DFT results

crystal, system, functional, remark, vibrational frequency in the harmonic approximation [cm-1]
α-cristobalite SiO2(101) with 4.9 single silanols per nm², "gain peak (mostly the umbrella of CH3 bonded to C) in the infrared difference spectrum (after less before, reacting groups only, field normal to the surface, 20 cm-1 line width) of the step O-H* + Si(nPr)Cl3 → O-Si(nPr)Cl2* + HCl, 1.6 nm² cell", r²SCAN+rVV10, such values missed their lab check in r2SCAN+rVV10; the product may have lower forms, 1394